Calculations on B trapped at a vacancy of Ti in Ti5Si3 (P63/mcm) (the lowest of the inequivalent Ti sites, B next to 1 Si and 8 Ti, one Si atom moved from its own site to a site of Ti) with r²SCAN+rVV10 on rescaled r²SCAN geometries (remark: not checked against measurements; a site further from the vacancy may bind it more) yield an interstitial B–vacancy binding energy without zero-point correction (positive = attractive) of -1.04 eV and a zero-point-corrected vacancy binding energy E$_{bind}$ of interstitial B (ZPE from r2SCAN, positive when binding is favorable) of -1.01 eV.
With PBEsol on rescaled r²SCAN geometries, we obtain for B trapped at a vacancy of V in VSi2 (P6222) (B next to 4 Si and 3 V) (remark: not checked against measurements) an interstitial B–vacancy binding energy without zero-point correction (positive = attractive) of 0.35 eV and a zero-point-corrected vacancy binding energy E$_{bind}$ of interstitial B (ZPE from r2SCAN, positive when binding is favorable) of 0.35 eV.